DFT results

When a Zn atom (bonded to 4 O at 1.89 to 2.22 Å) in amorphous InGaZnO4 (cooled at 270 K/ps) (defect-free, quenched sample 5) is calculated with DFT-r2SCAN (remark: such values missed their lab check; a learned potential made the glass), the C_Q (e²qQ/h) of ⁶⁷Zn is 42.6 MHz and the quadrupolar asymmetry is 0.48.